Calculated properties

We ran r2SCAN on ZnSrOTe (P212121) and found that its Te 5p electron count per atom (filled states) is 5.2 and its DOS-weighted average of E − E_VBM over occupied Te 5p states is -1.43 eV.
When Pt5FeSb (P4/mmm) is calculated with r2SCAN, the Fe 3d electron count per atom (filled states) is 6.3, the centre of gravity of the occupied Fe 3d states with respect to the Fermi energy is -4.34 eV, the Pt 5d electron count per atom (filled states) is 9.0, the centre of gravity of the occupied Pt 5d states with respect to the Fermi energy is -3.62 eV, the Sb 5s electron count per atom (filled states) is 1.6 and the centre of gravity of the occupied Sb 5s states with respect to the Fermi energy is -10.71 eV.
We ran r2SCAN+rVV10 on C6H13InO3 (P1) and found that its In 5s electron count per atom (filled states) is 0.9, its DOS-weighted average of E − E_VBM over occupied In 5s states is -3.99 eV, its In 5p electron count per atom (filled states) is 1.0, its DOS-weighted average of E − E_VBM over occupied In 5p states is -3.16 eV, its H 1s electron count per atom (filled states) is 0.7 and its DOS-weighted average of E − E_VBM over occupied H 1s states is -5.42 eV.
When Al2Au2Cu (Pmmn) is calculated with r2SCAN, the Cu 3d electron count per atom (filled states) is 9.8, the centre of gravity of the occupied Cu 3d states with respect to the Fermi energy is -2.62 eV, the Au 5d electron count per atom (filled states) is 9.6, the centre of gravity of the occupied Au 5d states with respect to the Fermi energy is -5.77 eV, the Al 3p electron count per atom (filled states) is 2.3 and the centre of gravity of the occupied Al 3p states with respect to the Fermi energy is -3.91 eV.
We ran r2SCAN on AgZrO5As (C2/c) and found that its Ag 4d electron count per atom (filled states) is 9.9, its DOS-weighted average of E − E_VBM over occupied Ag 4d states is -1.23 eV, its Zr 4d electron count per atom (filled states) is 1.7, its DOS-weighted average of E − E_VBM over occupied Zr 4d states is -4.08 eV, its As 4s electron count per atom (filled states) is 0.5 and its DOS-weighted average of E − E_VBM over occupied As 4s states is -9.58 eV.
We ran r2SCAN on In2Y2Sr (P4/mbm) and found that its Y 4d electron count per atom (filled states) is 2.1, its centre of gravity of the occupied Y 4d states with respect to the Fermi energy is -1.63 eV, its In 5s electron count per atom (filled states) is 1.3, its centre of gravity of the occupied In 5s states with respect to the Fermi energy is -5.61 eV, its In 5p electron count per atom (filled states) is 2.6 and its centre of gravity of the occupied In 5p states with respect to the Fermi energy is -1.73 eV.
When FeHgTlF6 (P-31c) is calculated with r2SCAN+U, the Fe 3d electron count per atom (filled states) is 5.5, the DOS-weighted average of E − E_VBM over occupied Fe 3d states is -5.88 eV, the F 2p electron count per atom (filled states) is 5.7 and the DOS-weighted average of E − E_VBM over occupied F 2p states is -3.01 eV.
We ran r2SCAN+rVV10 on BaLaAu2Sb2 (P63/mmc) and found that its Ba 5p electron count per atom (filled states) is 6.0, its centre of gravity of the occupied Ba 5p states with respect to the Fermi energy is -13.89 eV, its La 5d electron count per atom (filled states) is 2.2, its centre of gravity of the occupied La 5d states with respect to the Fermi energy is -2.67 eV, its La 4f electron count per atom (filled states) is 0.2 and its centre of gravity of the occupied La 4f states with respect to the Fermi energy is -2.31 eV.
When Sn3Ag2Y2 (Cmcm) is calculated with r2SCAN, the Sn 5p electron count per atom (filled states) is 3.1 and the centre of gravity of the occupied Sn 5p states with respect to the Fermi energy is -3.12 eV.
When Mn5As4 (I4/m) is calculated with r2SCAN, the Mn 3d electron count per atom (filled states) is 5.6, the centre of gravity of the occupied Mn 3d states with respect to the Fermi energy is -3.41 eV, the As 4s electron count per atom (filled states) is 1.7, the centre of gravity of the occupied As 4s states with respect to the Fermi energy is -11.49 eV, the As 4p electron count per atom (filled states) is 4.0 and the centre of gravity of the occupied As 4p states with respect to the Fermi energy is -3.57 eV.
We ran r2SCAN on PtSrAs2 (P2/m) and found that its Pt 5d electron count per atom (filled states) is 9.0, its centre of gravity of the occupied Pt 5d states with respect to the Fermi energy is -3.79 eV, its As 4s electron count per atom (filled states) is 1.7, its centre of gravity of the occupied As 4s states with respect to the Fermi energy is -11.40 eV, its As 4p electron count per atom (filled states) is 3.8 and its centre of gravity of the occupied As 4p states with respect to the Fermi energy is -3.60 eV.
We ran r2SCAN+rVV10 on NH4HPO3F (P-1) and found that its N 2p electron count per atom (filled states) is 4.2, its DOS-weighted average of E − E_VBM over occupied N 2p states is -6.28 eV, its H 1s electron count per atom (filled states) is 0.4, its DOS-weighted average of E − E_VBM over occupied H 1s states is -6.52 eV, its P 3p electron count per atom (filled states) is 1.1 and its DOS-weighted average of E − E_VBM over occupied P 3p states is -4.82 eV.
When Ga4ZnAu (P222) is calculated with r2SCAN, the Au 5d electron count per atom (filled states) is 9.5, the centre of gravity of the occupied Au 5d states with respect to the Fermi energy is -5.50 eV, the Zn 3d electron count per atom (filled states) is 9.9, the centre of gravity of the occupied Zn 3d states with respect to the Fermi energy is -8.01 eV, the Ga 4s electron count per atom (filled states) is 1.3 and the centre of gravity of the occupied Ga 4s states with respect to the Fermi energy is -5.96 eV.
When PdMg3Sr (P21/m) is calculated with r2SCAN, the Pd 4d electron count per atom (filled states) is 9.7 and the centre of gravity of the occupied Pd 4d states with respect to the Fermi energy is -3.06 eV.
We ran r2SCAN on Ga5Ir2Sc5 (Immm) and found that its Ga 4p electron count per atom (filled states) is 2.5 and its centre of gravity of the occupied Ga 4p states with respect to the Fermi energy is -3.05 eV.
When Na3Tl2TaSe6 (C2/m) is calculated with r2SCAN+rVV10, the Tl 6s electron count per atom (filled states) is 1.5, the centre of gravity of the occupied Tl 6s states with respect to the Fermi energy is -5.29 eV, the Tl 6p electron count per atom (filled states) is 1.3, the Ta 5d electron count per atom (filled states) is 3.6, the Se 4p electron count per atom (filled states) is 4.7 and the centre of gravity of the occupied Se 4p states with respect to the Fermi energy is -2.51 eV.
We ran r2SCAN on CoWB (Pnma) and found that its W 5d electron count per atom (filled states) is 4.9, its centre of gravity of the occupied W 5d states with respect to the Fermi energy is -3.82 eV, its Co 3d electron count per atom (filled states) is 7.8, its centre of gravity of the occupied Co 3d states with respect to the Fermi energy is -2.45 eV, its B 2p electron count per atom (filled states) is 2.7 and its centre of gravity of the occupied B 2p states with respect to the Fermi energy is -4.67 eV.
We ran r2SCAN on octalithium stannate (Li8SnO6) (R-3) and found that its Sn 5s electron count per atom (filled states) is 0.7, its DOS-weighted average of E − E_VBM over occupied Sn 5s states is -5.47 eV, its Sn 5p electron count per atom (filled states) is 1.0, its DOS-weighted average of E − E_VBM over occupied Sn 5p states is -3.07 eV, its O 2p electron count per atom (filled states) is 5.3 and its DOS-weighted average of E − E_VBM over occupied O 2p states is -1.28 eV.
When Ag5Zn6Al (C2/m) is calculated with r2SCAN, the Ag 4d electron count per atom (filled states) is 9.8, the centre of gravity of the occupied Ag 4d states with respect to the Fermi energy is -5.52 eV, the Zn 3d electron count per atom (filled states) is 10, the centre of gravity of the occupied Zn 3d states with respect to the Fermi energy is -7.88 eV, the Al 3p electron count per atom (filled states) is 3.2 and the centre of gravity of the occupied Al 3p states with respect to the Fermi energy is -3.92 eV.
We ran r2SCAN on CdYbGe (P-62m) and found that its Yb 5d electron count per atom (filled states) is 2.0, its centre of gravity of the occupied Yb 5d states with respect to the Fermi energy is -3.89 eV, its Yb 4f electron count per atom (filled states) is 13.8, its centre of gravity of the occupied Yb 4f states with respect to the Fermi energy is -0.36 eV, its Cd 4d electron count per atom (filled states) is 9.9 and its centre of gravity of the occupied Cd 4d states with respect to the Fermi energy is -9.75 eV.
When Ti3GeN (Cmcm) is calculated with r2SCAN, the N 2p electron count per atom (filled states) is 4.1 and the centre of gravity of the occupied N 2p states with respect to the Fermi energy is -5.32 eV.
We ran r2SCAN on TaRuRhIn (F-43m) and found that its Ta 5d electron count per atom (filled states) is 3.7, its centre of gravity of the occupied Ta 5d states with respect to the Fermi energy is -3.62 eV, its Ru 4d electron count per atom (filled states) is 7.4, its centre of gravity of the occupied Ru 4d states with respect to the Fermi energy is -2.96 eV, its Rh 4d electron count per atom (filled states) is 8.3 and its centre of gravity of the occupied Rh 4d states with respect to the Fermi energy is -3.56 eV.
We ran r2SCAN+U on CoAcRbO4 (P21/m) and found that its Rb 4p electron count per atom (filled states) is 5.9, its DOS-weighted average of E − E_VBM over occupied Rb 4p states is -9.54 eV, its Co 3d electron count per atom (filled states) is 6.7, its DOS-weighted average of E − E_VBM over occupied Co 3d states is -4.87 eV, its Ac 6d electron count per atom (filled states) is 1.1 and its DOS-weighted average of E − E_VBM over occupied Ac 6d states is -2.44 eV.
We ran r2SCAN on SnAl2Pt9 (P4/mmm) and found that its Sn 5p electron count per atom (filled states) is 2.5 and its centre of gravity of the occupied Sn 5p states with respect to the Fermi energy is -5.23 eV.
We ran r2SCAN on GaNi2Co2 (R-3m) and found that its Ga 4p electron count per atom (filled states) is 2.8 and its centre of gravity of the occupied Ga 4p states with respect to the Fermi energy is -4.22 eV.
We ran r2SCAN on SnRh2Y (Fm-3m) and found that its Y 4d electron count per atom (filled states) is 2.1, its centre of gravity of the occupied Y 4d states with respect to the Fermi energy is -3.13 eV, its Rh 4d electron count per atom (filled states) is 8.4, its centre of gravity of the occupied Rh 4d states with respect to the Fermi energy is -2.67 eV, its Sn 5s electron count per atom (filled states) is 1.3 and its centre of gravity of the occupied Sn 5s states with respect to the Fermi energy is -8.51 eV.
We ran r2SCAN+rVV10 on C16H14I2N2 (P21/c) and found that its I 5p electron count per atom (filled states) is 4.9 and its DOS-weighted average of E − E_VBM over occupied I 5p states is -1.32 eV.
We ran r2SCAN on SnInNb3 (P21/m) and found that its Nb 4d electron count per atom (filled states) is 4.3, its centre of gravity of the occupied Nb 4d states with respect to the Fermi energy is -2.02 eV, its In 5s electron count per atom (filled states) is 1.0, its centre of gravity of the occupied In 5s states with respect to the Fermi energy is -6.38 eV, its In 5p electron count per atom (filled states) is 2.2 and its centre of gravity of the occupied In 5p states with respect to the Fermi energy is -3.14 eV.
We ran r2SCAN+rVV10 on UNa5Se5 (C2/m) and found that its U 6d electron count per atom (filled states) is 2.6, its U 5f electron count per atom (filled states) is 2.9, its DOS-weighted average of E − E_VBM over occupied U 5f states is -0.59 eV, its Se 4p electron count per atom (filled states) is 4.8 and its DOS-weighted average of E − E_VBM over occupied Se 4p states is -1.35 eV.
We ran r2SCAN+rVV10 on Cd2HgSe2S (Cmc21) and found that its Hg 5d electron count per atom (filled states) is 10, its DOS-weighted average of E − E_VBM over occupied Hg 5d states is -6.29 eV, its Cd 4d electron count per atom (filled states) is 10, its DOS-weighted average of E − E_VBM over occupied Cd 4d states is -7.93 eV, its Se 4p electron count per atom (filled states) is 5.1 and its DOS-weighted average of E − E_VBM over occupied Se 4p states is -2.06 eV.
When Rb3GaCl6 (Cmc21) is calculated with r2SCAN+rVV10, the Rb 4p electron count per atom (filled states) is 6.0, the DOS-weighted average of E − E_VBM over occupied Rb 4p states is -9.13 eV, the Ga 4s electron count per atom (filled states) is 0.8, the DOS-weighted average of E − E_VBM over occupied Ga 4s states is -8.97 eV, the Ga 4p electron count per atom (filled states) is 1.5 and the Cl 3p electron count per atom (filled states) is 5.6.
We ran r2SCAN on Pr2Te4O11 (C2/c) and found that its Pr 5d electron count per atom (filled states) is 1.1, its DOS-weighted average of E − E_VBM over occupied Pr 5d states is -3.12 eV, its Te 5s electron count per atom (filled states) is 1.3, its DOS-weighted average of E − E_VBM over occupied Te 5s states is -8.06 eV, its Te 5p electron count per atom (filled states) is 1.9 and its DOS-weighted average of E − E_VBM over occupied Te 5p states is -4.13 eV.